First-principles data

Q: What does PBEsol ΔSCF on r²SCAN geometries give for boron at the silicon position next to germanium at the silicon position in α-quartz SiO$_{2}$ in P3$_{2}$21 (charge -1, atom: O with 1 B at 1.49 Å and 1 Ge at 1.71 Å, 1.5 Å from the defect) (remark: such values missed their lab check)?
A: The O 1s core-level binding energy shift from the defect-free crystal is -2.05 eV.

Q: What does PBEsol ΔSCF on r²SCAN+rVV10 geometries give for a surface O atom (bonded to H and Ga, and to Zr of the adsorbate; 0.9 Å below the adsorbate-free surface's top heavy atom) beside intact adsorbed Zr(NMe2)4 on amorphous InGaZnO$_{4}$ with a surface OH density of 6.9 nm⁻² (surface concentration Γ = 0.86 nm⁻²) (remark: its lab check passed, but had no case like this; one small patch, and a learned potential made the glass; the surface is metastable, as it has a lower form; at best metastable, as a reacted form is lower)?
A: The O 1s BE (vs. E$_{vac}$ of the adsorbate-free surface, one-point calibration to experiment) is 536.11 eV and the O 1s binding energy shift relative to the substrate peak is 1.47 eV.

Q: What does r²SCAN+rVV10 give for the reaction Pb* + F* + Hhfac(g) → Pb(hfac)* + HF(g) at a top Pb atom (originally bonded to 7 F) on β-PbF2(111) (1.35 nm² cell) (remark: not checked against measurements)?
A: The ΔE$_{rxn}$ for the ligand-uptake step is -0.63 eV.

Q: What does r²SCAN-D4//ωB97X-D3(BJ) give for the gas-phase dissociative electron attachment e⁻ + SiCl(NH2)3 → Si(NH2)3 + Cl⁻ (remark: not checked against measurements)?
A: The 0 K thermochemical threshold energy is 1.41 eV.

Q: What does harmonic transition-state theory on RPBE//rev-vdW-DF2 give for the dissociation of adsorbed SiH$_{3}$SiH into adsorbed SiH$_{3}$ and SiH on the Si-terminated C54 TiSi$_{2}$(111) surface (remark: the saddle has no imaginary mode on a rigid slab)?
A: The log10 of the rate constant of the forward reaction in s⁻¹ at 200 °C is 6.5, the log10 of the rate constant of the forward reaction in s⁻¹ at 300 °C is 7.3, the log10 of the rate constant of the forward reaction in s⁻¹ at 400 °C is 8.0 and the log₁₀(k_−1/s⁻¹), reverse step, per site with θ = 1 for each reacting adsorbate, T = 300 °C is 9.6.

Task: estimate the transition-state theory on r²SCAN+rVV10 result for a single Al adatom at a B-type step on Al(111) with In in every other edge site (remark: this method missed its lab check on barriers; the adatom is metastable, as it's lower once it enters or rearranges the surface; the added element's arrangement is assumed; the prefactor is assumed, and may be tenfold off).
Answer: rate constant k(25 °C) per path for descent of the step by the exchange mechanism 5.3e+09 s⁻¹, rate constant k(100 °C) per path for descent of the step by the exchange mechanism 1.9e+10 s⁻¹ and rate constant k(250 °C) per path for descent of the step by the exchange mechanism 7.8e+10 s⁻¹

Task: estimate the r²SCAN ΔSCF result for an In atom (with a share of the trapped electrons; neighbours O at 2.16, 2.17 and 2.17 Å; nearest metal In at 2.93 Å; 3.91 Å from the defect) at interstitial H (charge -1; as a hydroxyl; nearest metals Zn at 2.5 Å, Zn at 2.5 Å, Zn at 2.6 Å, In at 2.6 Å and In at 2.6 Å) in indium zinc oxide (amorphous, 1 In per 1 Zn) (remark: not checked against measurements; a learned potential made the glass; metals trap two of the electrons, and in HSE06 such forms are almost never as stable as charge +1; without the cell's charged background, about 0.2 eV higher per unit of positive charge).
Answer: E$_{B}$(In 3d) − ⟨E$_{B}$(In 3d, defect-free film)⟩ -0.08 eV

Task: estimate the scalar-relativistic r²SCAN result for an isolated system of one neutral copper atom and one neutral bismuth atom (μ < 0 if Bi is δ−, lowest-energy electronic solution found).
Answer: dipole moment with the atoms 0.8 Å apart -0.37 D, dipole moment with the atoms 0.9 Å apart 0.37 D, dipole moment with the atoms 1 Å apart -1.05 D, dipole moment with the atoms 1.1 Å apart 0.29 D, dipole moment with the atoms 1.2 Å apart 0.39 D and dipole moment with the atoms 1.3 Å apart 0.18 D

Task: estimate the rev-vdW-DF2//r²SCAN+rVV10 result for tricarbonyl(cycloheptatriene)molybdenum adsorbed on bare molybdenum(110) (A = 1.12 nm² per cell) (remark: this method missed its lab check on desorption; the adsorbed molecule has a nearly broken bond).
Answer: energy of molecular adsorption, with negative values meaning bound -5.33 eV

Task: estimate the HSE06 ΔSCF on r²SCAN geometries result for carbon at the silicon position next to a vacancy on the nitrogen sublattice in beta-Si$_{3}$N$_{4}$ in P6$_{3}$/m (charge +1, on the N site with 3 Si at 1.73 Å, atom: N with 1 C at 1.40 Å and 2 Si at 1.82 to 1.84 Å, 1.4 Å from the defect) (remark: such values missed their lab check).
Answer: N 1s XPS chemical shift vs. the equivalent site in the defect-free crystal 1.86 eV and ΔE$_{B}$(N 1s) relative to the perfect-crystal N site average 1.96 eV

Q: What does r²SCAN give for substitutional arsenic next to substitutional zinc in Si (ground-state structure at each charge state q) (remark: the spin is unsure)?
A: The relaxation volume in charge state +1 with the Fermi level at the valence band maximum is 4.4 Å^3, the charge-state +1 relaxation volume, Fermi level pinned to the conduction band edge is 1.6 Å^3, the change in formation energy per unit tensile biaxial strain in the (001) plane for charge state +1 with the Fermi level at the valence band maximum is -34 meV/%, the strain derivative of the defect formation energy for uniaxial stress along [110] (tensile strain positive), charge state +1, E$_{F}$ at the VBM, minimum over defect orientations is -42 meV/% and the upper limit over orientations of the formation energy vs. tensile strain slope, uniaxial stress along [110], charge +1, Fermi energy at the valence band edge is 10 meV/%.

Task: estimate the PBEsol ΔSCF on r²SCAN+rVV10 geometries result for a C atom (in C12H33HfN4; bonded to 2 H, N and C; one of 4 alike) of reacted Hf(NEtMe)4 (turned into C12H33HfN4 (with H from the slab, on O and Zr)) on monoclinic ZrO$_{2}$($\bar{1}$11) hydroxylated to 4.5 bridged OH groups/nm² (surface concentration Γ = 0.75 nm⁻²) (remark: its lab check passed, but had no case like this; other products may be lower).
Answer: C 1s BE (vs. E$_{vac}$ of the adsorbate-free surface, one-point calibration to experiment) 290.39 eV